Simulation summary

Within DFT (PBEsol), rhombohedral ordered Cd0.6Zn0.4Te in #160 is found to have a Debye temperature derived from elastic moduli of 179.5 K. monoclinic Y3Tl3S3TeSe2 in #8 was studied in MACE-MPA-0 (machine-learned potential), where its Debye temperature derived from elastic moduli equals 176.2 K. Within DFT (PBEsol), trigonal Mg5ZnSe2Te4 in #156 is found to have a Debye temperature derived from elastic moduli of 203.4 K. Ni2WCu in P4/mmm was studied in DFT (PBEsol), where its Debye temperature derived from elastic moduli equals 398.0 K. Within GFN1-xTB (tight binding), orthorhombic ordered In0.2Al0.8P0.6As0.4 in #44 is found to have a Debye temperature derived from elastic moduli of 347.4 K. rhombohedral Ba4N2HCl in #166 was studied in DFT (PBEsol), where its Debye temperature derived from elastic moduli equals 225.8 K. Within DFT (PBEsol), rhombohedral Cd2Be3STe4 in #160 is found to have a Debye temperature derived from elastic moduli of 253.3 K. Within MACE-MPA-0 (machine-learned potential), orthorhombic TiGeTe4 in #18 is found to have a Debye temperature derived from elastic moduli of 164.6 K. tetragonal Zn2SiO4 in #121 was studied in DFT (PBEsol), where its Debye temperature derived from elastic moduli equals 415.6 K. Measurements on Zn2SiO4 (willemite, R-3) find a Debye temperature of 815 K (298 K, calorimetric, effective value from room-temperature heat capacity). CsBrCl2 in R-3m was studied in r2SCAN meta-GGA, where its Debye temperature derived from elastic moduli equals 144.2 K. Within DFT (PBEsol), TiCuIn in P63/mmc is found to have a Debye temperature derived from elastic moduli of 364.1 K. Within DFT (PBEsol), monoclinic Ga2B2As2PSb in #3 is found to have a Debye temperature derived from elastic moduli of 419.3 K.